First-principles data

We ran PET-OMat-S (machine-learned potential) on Sc5PdAl4 [P4/mmm] (on the lattice of Sc5PdGa4) and found that its G_VRH is 39.62 GPa, its E_Hill is 103.0 GPa, its stiffness matrix element C11 is 109.6 GPa, its stiffness matrix element C12 is 78.30 GPa, its stiffness matrix element C13 is 77.05 GPa and its stiffness matrix element C33 is 94.01 GPa.
We ran MACE-MPA-0 (machine-learned potential) on IrPtGe2Si2 [R-3m, no. 166] and found that its G_VRH is 31.28 GPa, its E_Hill is 87.83 GPa, its stiffness matrix element C11 is 193.0 GPa, its stiffness matrix element C12 is 132.6 GPa, its stiffness matrix element C13 is 131.2 GPa and its stiffness matrix element C33 is 197.4 GPa.
We ran PBEsol on Rb2PdF3Cl [Amm2, no. 38] (at the lattice parameters of K2PdF3Cl) and found that its G_VRH is 15.00 GPa, its E_Hill is 39.53 GPa, its Poisson's ratio (Voigt–Reuss–Hill average) is 0.318, its vL (polycrystal) is 3.544 km s⁻¹ and its S-wave velocity of the polycrystalline material is 1.831 km s⁻¹.
We ran PET-MAD-S 1.6+D3(BJ) (machine-learned potential) on Cs3KPd2H4 [Amm2, no. 38] and found that its G_VRH is 7.06 GPa, its E_Hill is 18.52 GPa, its Poisson's ratio (Voigt–Reuss–Hill average) is 0.312, its vL (polycrystal) is 2.403 km s⁻¹, its S-wave velocity of the polycrystalline material is 1.257 km s⁻¹ and its θD from the mean sound velocity is 144.5 K.
When Hg4S2SeTe [P-4m2] is calculated with r2SCAN, the G_VRH is 8.61 GPa, the E_Hill is 24.43 GPa, the stiffness matrix element C11 is 75.46 GPa, the stiffness matrix element C12 is 32.08 GPa, the stiffness matrix element C13 is 45.15 GPa and the stiffness matrix element C33 is 59.21 GPa.
When FeCoPd4Si10 [C2/m] is calculated with PET-OMat-S (machine-learned potential), the G_VRH is 25.29 GPa, the E_Hill is 71.63 GPa, the Poisson's ratio (Voigt–Reuss–Hill average) is 0.416, the vL (polycrystal) is 5.261 km s⁻¹, the S-wave velocity of the polycrystalline material is 1.995 km s⁻¹ and the θD from the mean sound velocity is 283.6 K.
We ran r2SCAN on GeSnO3 [R3m] and found that its G_VRH is 55.40 GPa, its E_Hill is 144.5 GPa, its stiffness matrix element C11 is 245.3 GPa, its stiffness matrix element C12 is 128.1 GPa and its stiffness matrix element C13 is 67.54 GPa.
When Ni2AgSn2 [P3m1, no. 156] is calculated with PET-OMat-S (machine-learned potential), the G_VRH is 39.92 GPa, the E_Hill is 106.5 GPa, the stiffness matrix element C11 is 162.8 GPa, the stiffness matrix element C12 is 93.80 GPa, the stiffness matrix element C13 is 70.41 GPa and the stiffness matrix element C33 is 170.9 GPa.